rutile (O2Ti), Fe on the Ti site (Fe_{Ti}); DD-RSH-CAM; distance between Fe and its nearest neighbor O in the +3 charge state: 1.83 Å; iron displacement from the lattice site in the +3 charge state: 0.46 Å; distance between Fe and its nearest neighbor O in the +2 charge state: 1.90 Å; iron displacement from the lattice site in the +2 charge state: 0.19 Å; distance between Fe and its nearest neighbor O in the -1 charge state: 2.00 Å; iron displacement from the lattice site in the -1 charge state: 0.00 Å